r2SCAN+rVV10//rev-vdW-DF2 predicts that the reaction Ru(Me-amd)(CO)2* → Ru(CO)2* + Me-amd* on Ru(10-11) (Me-amd: N,N'-dimethylacetamidinate) (remark: the same calculation in rev-vdW-DF2 missed its lab check) has an E<sub>a</sub> from the adsorbed reactant of 0.51 eV.
optB88-vdW//rev-vdW-DF2 predicts that the reaction CH3C(C)CH* → CH3CC* + CH* on Ni(111) (remark: the same calculation in rev-vdW-DF2 missed its lab check) has an E<sub>a</sub> from the adsorbed reactant of 1.00 eV.
r2SCAN+rVV10//rev-vdW-DF2 gives the reaction Pt(cod)* → Pt* + cod* on Si-terminated PtSi(011) (axes b < a < c) (cod: 1,5-cyclooctadiene) (remark: the same calculation in rev-vdW-DF2 missed its lab check; the saddle has no imaginary mode on a rigid slab) an E<sub>a</sub> from the adsorbed reactant of 1.72 eV.
RPBE//rev-vdW-DF2 gives the reaction Ir(CH<sub>2</sub>CHCH<sub>2</sub>)(CH<sub>2</sub>CHCH)* → Ir(CH<sub>2</sub>CHCH<sub>2</sub>)* + CH<sub>2</sub>CHCH* on Si-terminated IrSi(011) (axes b < a < c) (remark: the barrier may be too low, as DFT didn't follow the whole path) an E<sub>a</sub> from the adsorbed reactant of 0.28 eV.
optB88-vdW//rev-vdW-DF2 predicts that CHNH* → HCN* + H* on Si-terminated HfSi(210) (b < c < a) (remark: the same calculation in rev-vdW-DF2 missed its lab check) has an E<sub>a</sub> from the adsorbed reactant of 1.39 eV.
rev-vdW-DF2 gives the surface reaction SiHF<sub>3</sub>_ads → SiHF<sub>2</sub>_ads + F_ads on single-crystal Mo(110) (remark: this method missed its lab check; the path may rise further; it probably has a faster way to split; only an estimate, as no saddle converged) an E<sub>a</sub> from the adsorbed reactant of 0.09 eV and a transition-state energy relative to the gas-phase reactant of -0.13 eV.
RPBE//rev-vdW-DF2 predicts that the surface reaction MoO(NH)(OH)Cl<sub>2</sub>(ads) → MoO(NH)Cl<sub>2</sub>(ads) + OH(ads) on Mo/N-terminated β-Mo<sub>2</sub>N(001) has an E<sub>a</sub> from the adsorbed reactant of 0.53 eV.
r2SCAN+rVV10//rev-vdW-DF2 gives the carbon-depositing step COH* → OH* + C* on silicon-terminated Mo<sub>3</sub>Si(110) (remark: the same calculation in rev-vdW-DF2 missed its lab check) an E<sub>a</sub> from the adsorbed reactant of 0.85 eV.
optB88-vdW//rev-vdW-DF2 gives SiBr<sub>3</sub>N(CH<sub>3</sub>)<sub>2</sub>* → SiBr<sub>2</sub>N(CH<sub>3</sub>)<sub>2</sub>* + Br* on Si-terminated TiSi(210) (b < c < a) (remark: the same calculation in rev-vdW-DF2 missed its lab check; the saddle is mainly another motion than the bond's breaking) an E<sub>a</sub> from the adsorbed reactant of 0.30 eV and a transition-state energy relative to the gas-phase reactant of -0.85 eV.
RPBE//rev-vdW-DF2 predicts that CH<sub>3</sub>CHCHC_ads → CH<sub>2</sub>CHCHC_ads + H_ads on silicon-terminated TiSi<sub>2</sub>(111) with the C54 structure (remark: the surface itself rearranges) has an E<sub>a</sub> from the adsorbed reactant of 1.10 eV.
r2SCAN+rVV10//rev-vdW-DF2 predicts that cleavage of bromine from surface-bound SiBr<sub>2</sub>I<sub>2</sub>, with SiBrI<sub>2</sub> and Br both staying adsorbed, on tetragonal MoSi<sub>2</sub>(112) terminated by silicon (remark: the same calculation in rev-vdW-DF2 missed its lab check; an adsorbate has partly split; the barrier may be far too high, as the path may not begin at the reactant's lowest pose; the saddle is mainly another motion than the bond's breaking) has an E<sub>a</sub> from the adsorbed reactant of 1.42 eV.
r2SCAN+rVV10//rev-vdW-DF2 predicts that the reaction RhCp(CO)2* → Rh(cyclo[CCHCHCHCH])(CO)2* + H* on Al/Rh-terminated RhAl(110) (remark: the same calculation in rev-vdW-DF2 missed its lab check) has an E<sub>a</sub> from the adsorbed reactant of 0.72 eV and a transition-state energy relative to the gas-phase reactant of -2.26 eV.
RPBE//rev-vdW-DF2 gives the loss of the CH<sub>3</sub>CH(CH<sub>2</sub>)CH<sub>3</sub> ligand from adsorbed Al(CH<sub>3</sub>CH(CH<sub>2</sub>)CH<sub>3</sub>)(Cp) to form surface-bound Al(Cp) and CH<sub>3</sub>CH(CH<sub>2</sub>)CH<sub>3</sub> species on Al/Ni-terminated NiAl(110) an E<sub>a</sub> from the adsorbed reactant of 0.45 eV.
r2SCAN+rVV10//rev-vdW-DF2 gives the reaction CHC* → CH* + C* on Cu(111) (remark: the same calculation in rev-vdW-DF2 missed its lab check; the saddle has no imaginary mode on a rigid slab) an E<sub>a</sub> from the adsorbed reactant of 2.86 eV.
rev-vdW-DF2 gives HBr* → Br* + H* on Al-terminated Al<sub>3</sub>Ti(110) (remark: this method missed its lab check) an E<sub>a</sub> from the adsorbed reactant of 0.05 eV and a transition-state energy relative to the gas-phase reactant of -0.23 eV.
optB88-vdW//rev-vdW-DF2 predicts that CH<sub>3</sub>CHCH<sub>2</sub>* → CH<sub>3</sub>CHCH* + H* on N/Ti-terminated TiN(100) (remark: the same calculation in rev-vdW-DF2 missed its lab check) has an E<sub>a</sub> from the adsorbed reactant of 1.54 eV and a transition-state energy relative to the gas-phase reactant of 0.91 eV.
RPBE//rev-vdW-DF2 predicts that the elementary step CH<sub>3</sub>CH* → CH<sub>3</sub>* + CH* on CoSi(100) with mixed Co/Si termination has an E<sub>a</sub> from the adsorbed reactant of 1.24 eV.
RPBE//rev-vdW-DF2 gives the reaction RhCl(PF3)* → RhCl* + PF3* on Rh(111) precovered with 2.0 CN per nm² (1.01 nm² cell) (remark: the barrier may be too high, as the path starts above the reactants' lowest state) an E<sub>a</sub> from the adsorbed reactant of 1.26 eV, a transition-state energy relative to the separately adsorbed products of 1.72 eV and a transition-state energy relative to that on the clean surface, both referenced to the gas phase of 0.25 eV.
RPBE//rev-vdW-DF2 predicts that CH<sub>2</sub>CCH* → CHCCH* + H* on Ni/Si-terminated NiSi(111) has an E<sub>a</sub> from the adsorbed reactant of 1.37 eV.
r2SCAN+rVV10//rev-vdW-DF2 predicts that PF<sub>2</sub>* → PF* + F* on the Si-terminated NiSi<sub>2</sub>(111) surface (remark: the same calculation in rev-vdW-DF2 missed its lab check) has an E<sub>a</sub> from the adsorbed reactant of 0.82 eV.
RPBE//rev-vdW-DF2 predicts that the reaction IrF* → Ir* + F* on Ir(111) precovered with 2.9 I per nm² (1.03 nm² cell) has an E<sub>a</sub> from the adsorbed reactant of 1.36 eV, a transition-state energy relative to the separately adsorbed products of 0.50 eV and a transition-state energy relative to that on the clean surface, both referenced to the gas phase of -0.01 eV.
RPBE//rev-vdW-DF2 gives the reaction Al(Cp)* → Al* + (Cp)* on Al-terminated γ-TiAl(110) (remark: may include the slab's own magnetism) an E<sub>a</sub> from the adsorbed reactant of 1.15 eV and a transition-state energy relative to the gas-phase reactant of -0.24 eV.
rev-vdW-DF2 gives CH<sub>3</sub>NH<sub>2</sub>(ads) → CH<sub>3</sub>(ads) + NH<sub>2</sub>(ads) on Al-terminated theta-CuAl<sub>2</sub>(001) (remark: this method missed its lab check) an E<sub>a</sub> from the adsorbed reactant of 1.96 eV and a transition-state energy relative to the gas-phase reactant of 0.84 eV.
r2SCAN+rVV10//rev-vdW-DF2 predicts that CH<sub>3</sub>NH<sub>2</sub>* → CH<sub>3</sub>NH* + H* on the Al-terminated RuAl(100) surface (remark: the same calculation in rev-vdW-DF2 missed its lab check; the program warned about an electronic state) has an E<sub>a</sub> from the adsorbed reactant of 1.07 eV.
optB88-vdW//rev-vdW-DF2 predicts that the reaction SiBr2CH3* → SiBrCH3* + Br* on Si-terminated TaSi2(10-12) (remark: the same calculation in rev-vdW-DF2 missed its lab check) has an E<sub>a</sub> from the adsorbed reactant of 0.04 eV.
rev-vdW-DF2 predicts that the reaction Hf(N(CH3)2)N* → Hf(N(CH3)2)* + N* on Hf/N-terminated HfN(100) (remark: this method missed its lab check; the program warned about an electronic state; the saddle has no imaginary mode on a rigid slab; the top lies below the separated reactants or products) has an E<sub>a</sub> from the adsorbed reactant of 2.67 eV.
r2SCAN+rVV10//rev-vdW-DF2 gives cleavage of fluorine from surface-bound SiF<sub>3</sub>, with SiF<sub>2</sub> and F both staying adsorbed, on tetragonal WSi<sub>2</sub>(112) terminated by silicon (remark: the same calculation in rev-vdW-DF2 missed its lab check; the saddle has no imaginary mode on a rigid slab) an E<sub>a</sub> from the adsorbed reactant of 0.38 eV.
rev-vdW-DF2 predicts that the surface reaction CNH_ads → NH_ads + C<sub>ads</sub> at the Al/Co-terminated (110) surface of CoAl (remark: this method missed its lab check) has an E<sub>a</sub> from the adsorbed reactant of 1.13 eV.
RPBE//rev-vdW-DF2 predicts that the dissociation of adsorbed CHNH into adsorbed HCN and adsorbed H on the Ru/Si-terminated (110) surface of CsCl-type RuSi has an E<sub>a</sub> from the adsorbed reactant of 1.62 eV.
rev-vdW-DF2 gives C<sub>2</sub>H<sub>5</sub>* dissociation to CH<sub>3</sub>* + CH<sub>2</sub>* on CoSi<sub>2</sub>(111)-Si (remark: this method missed its lab check) an E<sub>a</sub> from the adsorbed reactant of 1.71 eV.